Q: What does r²SCAN give for MgMnRh4O8 [F-43m] (remark: doubtful: it includes the strain energy of another functional's geometry)?
A: The mixing energy relative to MgRh<sub>2</sub>O<sub>4</sub> and MnRh<sub>2</sub>O<sub>4</sub> in the Fd-3m structure is 0.441 meV per atom.